DFT results

crystal	symmetry	case	functional	result
Zr2Ta3Ge4(010) surface	P21/c, monoclinic	film thickness 6.9 Å	PET-OMAD-S (machine-learned potential)	surface energy per unit area 2.25 J m-2
ordered Ta0.5Nb0.5C(11-20) surface	R3m, rhombohedral	film thickness 9.3 Å	HSE12s+SOC	work function 3.94 eV